DFT results

Compound & Symmetry & Case & Functional & Remark & Isotropic ⁷³Ge hyperfine coupling a [MHz] & Axial ⁷³Ge hyperfine coupling b (A∥ = a + 2b) [MHz] \\
\hline
tetragonal germania & - & complex formed by a gallium-on-germanium substitution and a gallium-on-germanium substitution (Ga_Ge–Ga_Ge), charge 0, spin 1, about Cs symmetry, nucleus: Ge with 6 O at 1.82 to 1.93 Å, 1.93 Å from the atom with the most spin & r2SCAN on HSE06 geometries & the isotropic part lacks core polarization & 5.02 & 0.15 \\
zinc-blende SiGe & F-43m & Ag on Si's site, an ordered alloy, charge +1, spin 1, about Cs symmetry, nucleus: Ge with 3 Si at 2.37 to 2.40 Å and 1 Ag at 2.53 Å, 4.16 Å from the atom with the most spin, mean of 2 alike & HSE & the isotropic part lacks core polarization & -18.1 & -7.05 \\
diamond-cubic germanium & Fd3̄m, #227 & cadmium substitutional (Cd_Ge), at the measured lattice, charge 0, spin 1, about C3v symmetry, nucleus: Ge with 4 Ge at 2.44 to 2.45 Å, 3.93 Å from the atom with the most spin, mean of 3 alike & PBEsol on HSE06 geometries & probably depends on the cell's size; sensitive to the k-mesh; the isotropic part lacks core polarization & -1.08 & -0.56 \\